Compound & Space group & System & Functional & Remark & Result \\
\hline
Cu$_{3}$Al & #194 & - & r²SCAN & - & average DOS within approximately ±0.2 eV of the Fermi level 0.296 states/eV per atom \\
SrSc$_{4}$Ni$_{5}$ & #123 & (110) surface plane, 6.8 Å thick layer & HSE & - & average DOS within approximately ±0.2 eV of the Fermi level 0.449 states/eV per atom \\
Sc5CN4 & I4/m & (001) surface, 6.7 Å film & GGA-PBEsol & - & average DOS within approximately ±0.2 eV of the Fermi level 0.381 states/eV per atom \\
CaAg$_{2}$Ga & #166 & (10$\bar{1}$0) surface plane, 5.2 Å thick layer & HSE & doubtful & average DOS within approximately ±0.2 eV of the Fermi level 0.382 states/eV per atom \\
TiMnRuAl & #216 & (110) surface plane, 8.4 Å thick layer & rev-vdW-DF2 & - & average DOS within approximately ±0.2 eV of the Fermi level 0.952 states/eV per atom; spin polarisation near the Fermi level -40.09 %; largest single-site spin moment (m$_{max}$) 3.128 μ_B \\
Ti$_{2}$Al & #194 & (10$\bar{1}$0) surface plane, 7.8 Å thick layer & HSE & - & average DOS within approximately ±0.2 eV of the Fermi level 0.838 states/eV per atom \\
LaAu$_{2}$ZnGa$_{2}$ & #164 & (10$\bar{1}$0) surface plane, 11.4 Å thick layer & GGA-PBEsol & - & average DOS within approximately ±0.2 eV of the Fermi level 0.561 states/eV per atom \\
Ag$_{2}$V$_{3}$S$_{6}$Se & #189 & (10$\bar{1}$0) surface plane, 14.1 Å thick layer & DFT-LDA & - & average DOS within approximately ±0.2 eV of the Fermi level 0.292 states/eV per atom \\
Mg$_{4}$ScZn$_{5}$ & #123 & (110) surface plane, 9.2 Å thick layer & HSE & - & average DOS within approximately ±0.2 eV of the Fermi level 0.342 states/eV per atom \\
Hf$_{2}$CoAu & #11 & (010) surface plane, 6.2 Å thick layer & rMS-RPBEl & - & average DOS within approximately ±0.2 eV of the Fermi level 0.972 states/eV per atom \\
In2SbSe & P4/mmm & - & BEEF-vdW & - & average DOS within approximately ±0.2 eV of the Fermi level 0.337 states/eV per atom; Fermi velocity averaged over the Fermi surface 9.247 10⁵ m/s \\
Mg$_{3}$La$_{2}$Pd$_{2}$ & #12 & (100) surface plane, 9.6 Å thick layer & GGA-PBEsol & - & average DOS within approximately ±0.2 eV of the Fermi level 0.774 states/eV per atom \\